Calculated properties

At the DFT-PBE level, a neutral Y-on-Sc antisite in YScIn2N4 (P4/mmm) (32-atom cell) shows a mean density of states in a window of roughly ±0.4 eV centred on E$_{F}$ of 0.018 states/eV per atom.

According to LAK, Sn substituting for In in Pt2CuIn (P4/mmm) (25% Sn) has a mean density of states in a window of roughly ±0.4 eV centred on E$_{F}$ of 0.249 states/eV per atom.

At the r2SCAN+rVV10 level, orthorhombic HfTiSi$_{2}$ (Pmc2$_{1}$) shows a mean density of states in a window of roughly ±0.4 eV centred on E$_{F}$ of 0.327 states/eV per atom.

At the DFT-PBEsol level, Sb substituting for Ni in CoNiO2 (R-3m) (1 in 7) shows a mean density of states in a window of roughly ±0.4 eV centred on E$_{F}$ of 0.706 states/eV per atom, a DOS spin polarization near E$_{F}$ of -56.25 %, a total spin magnetic moment of the cell of 8.153 μ_B and a max. atomic spin moment m$_{s}$ of 2.278 μ_B.

According to LAK, a Zn substitutional on Li in CuAu-type LiBi (x_Zn = 12.5%) (remark: doubtful: differences from other cells or methods may come from unequal k-meshes, smearings or other settings) has a mean density of states in a window of roughly ±0.4 eV centred on E$_{F}$ of 0.328 states/eV per atom.

According to DFT-PBEsol, tetragonal SnGe (I-4m2) has a mean density of states in a window of roughly ±0.4 eV centred on E$_{F}$ of 0.133 states/eV per atom.

At the DFT-r2SCAN level, a Sb substitutional on Si in CrB-type calcium monosilicide (1 out of 16) shows a mean density of states in a window of roughly ±0.4 eV centred on E$_{F}$ of 0.386 states/eV per atom.

At the DFT-PBE level, an Au substitutional on Ag (14-fold site) in rhombohedral Mg$_{3}$Ag$_{4}$In (R-3m) (1 out of 16) shows a mean density of states in a window of roughly ±0.4 eV centred on E$_{F}$ of 0.255 states/eV per atom.

At the DFT-r2SCAN level, a Fe substitutional on Re in hexagonal Re$_{2}$C (P6$_{3}$/mmc) (1 out of 16) shows a mean density of states in a window of roughly ±0.4 eV centred on E$_{F}$ of 0.287 states/eV per atom.

At the revPBE level, B1 lanthanum monoarsenide shows a mean density of states in a window of roughly ±0.4 eV centred on E$_{F}$ of 0.163 states/eV per atom.

According to DFT-PBEsol, a neutral vacancy on the Eu sublattice in cubic europium hexaboride (Pm-3m) (28 atoms/cell) (remark: doubtful) has a mean density of states in a window of roughly ±0.4 eV centred on E$_{F}$ of 0.407 states/eV per atom and a DOS spin polarization near E$_{F}$ of 83.48 %.

At the DFT-r2SCAN level, a substitutional Sn atom in hexagonal elemental thallium (P6$_{3}$/mmc) (1 out of 36) shows a mean density of states in a window of roughly ±0.4 eV centred on E$_{F}$ of 0.398 states/eV per atom.

According to DFT-PBE, orthorhombic ScHf$_{2}$ZrN (Cmcm) (remark: doubtful: the average over energy may be far from the value at the Fermi level itself, and can even change the other way) has a mean density of states in a window of roughly ±0.4 eV centred on E$_{F}$ of 0.696 states/eV per atom.

At the vdW-DF level, orthorhombic IrAgSi$_{2}$ (Pmn2$_{1}$) shows a mean density of states in a window of roughly ±0.4 eV centred on E$_{F}$ of 0.344 states/eV per atom.

According to DFT (LDA), Ta4NbVN6 (P3) has a mean density of states in a window of roughly ±0.4 eV centred on E$_{F}$ of 0.189 states/eV per atom and an alloy formation enthalpy from the P-6 parent compounds Ta$_{5}$VN$_{6}$ and Nb$_{5}$VN$_{6}$ of -3.392 meV per atom.

At the DFT-PBE level, a Cu substitutional on Ru (site 2 of 2) in tetragonal NbRu$_{3}$ (P4/mmm) (4.17% Cu doping, -1.6% biaxial strain in the (001) plane) shows a mean density of states in a window of roughly ±0.4 eV centred on E$_{F}$ of 1.004 states/eV per atom.

At the DFT-PBEsol level, hexagonal tantalum monophosphide (P-6m2) (biaxially strained by -1.2% in the (0001) plane) shows a mean density of states in a window of roughly ±0.4 eV centred on E$_{F}$ of 0.173 states/eV per atom.

At the DFT-r2SCAN level, trigonal MoSi$_{2}$C$_{3}$ (P3m1) shows a mean density of states in a window of roughly ±0.4 eV centred on E$_{F}$ of 0.260 states/eV per atom.

At the DFT-PBEsol level, MgAl5 (P2/m) shows a mean density of states in a window of roughly ±0.4 eV centred on E$_{F}$ of 0.381 states/eV per atom.

According to GFN1-xTB (tight binding), a Sb substitutional on Nb in trigonal NbWS$_{2}$Se$_{2}$ (P3m1) (1 out of 4) has a mean density of states in a window of roughly ±0.4 eV centred on E$_{F}$ of 0.418 states/eV per atom.

According to DFT-r2SCAN, a W substitutional on Sc in B2 ScAl (Pm-3m) (1 out of 16) has a mean density of states in a window of roughly ±0.4 eV centred on E$_{F}$ of 0.619 states/eV per atom.

At the rev-vdW-DF2 level, Sb substituting for Te (next to 3 W) in TaWTe4 (P-6m2) (1 in 16) (remark: doubtful: the average over energy may be far from the value at the Fermi level itself, and can even change the other way) shows a mean density of states in a window of roughly ±0.4 eV centred on E$_{F}$ of 0.518 states/eV per atom.

According to DFT-PBE, a Co substitutional on Ni (site 1 of 2) in monoclinic TiPtNi$_{2}$Si$_{4}$ (Pm) (1 out of 8) has a mean density of states in a window of roughly ±0.4 eV centred on E$_{F}$ of 0.570 states/eV per atom.

At the DFT-PBE level, monoclinic W$_{3}$Ge$_{2}$Si$_{4}$ (C2/m) shows a mean density of states in a window of roughly ±0.4 eV centred on E$_{F}$ of 0.187 states/eV per atom.

At the DFT-PBE level, O substituting for N in Nb2CN (Imm2) (1 in 8) shows a mean density of states in a window of roughly ±0.4 eV centred on E$_{F}$ of 0.467 states/eV per atom.

According to DFT-PBEsol, a neutral vacancy on the Zr sublattice (site 1 of 3) in monoclinic HfZr$_{3}$N$_{4}$ (C2/m) (32 atoms/cell) has a mean density of states in a window of roughly ±0.4 eV centred on E$_{F}$ of 0.252 states/eV per atom.

According to GFN1-xTB (tight binding), a neutral vacancy on the Si sublattice (site 1 of 4) in monoclinic Ge$_{11}$Si$_{4}$C (Pm) (32 atoms/cell) has a mean density of states in a window of roughly ±0.4 eV centred on E$_{F}$ of 0.297 states/eV per atom.

At the DFT-PBE level, Hf4TiCrN6 (Cmmm) shows a mean density of states in a window of roughly ±0.4 eV centred on E$_{F}$ of 0.342 states/eV per atom, a DOS spin polarization near E$_{F}$ of 4.59 %, a max. atomic spin moment m$_{s}$ of 2.694 μ_B and an alloy formation enthalpy from the I4/mmm parent compounds Hf$_{2}$TiN$_{3}$ and Hf$_{2}$CrN$_{3}$ of 3.233 meV per atom.

At the DFT-PBEsol level, Co substituting for Mn in MnAl6 (Cmcm) (1 in 4) shows a mean density of states in a window of roughly ±0.4 eV centred on E$_{F}$ of 0.316 states/eV per atom.

At the r2SCAN+rVV10 level, P substituting for S in Pt2STe2Se (P3m1) (1 in 4) shows a mean density of states in a window of roughly ±0.4 eV centred on E$_{F}$ of 0.232 states/eV per atom.

At the AM05 level, AuCu3-type ScIn3 (Pm-3m) shows a mean density of states in a window of roughly ±0.4 eV centred on E$_{F}$ of 0.406 states/eV per atom.

According to vdW-DF-cx, Ti3WCu4 (I4mm) has a mean density of states in a window of roughly ±0.4 eV centred on E$_{F}$ of 0.651 states/eV per atom and an alloy formation enthalpy from the P4/nmm parent compounds TiCu and WCu of -8.457 meV per atom.